Computed values

At the AM05 level, neutral Li at an interstitial site in SrNaAs in F-43m (24-atom supercell) (remark: doubtful) shows a total spin moment per cell of 0.333 Bohr magnetons and a largest local magnetic moment (spin contribution) of 0.021 Bohr magnetons.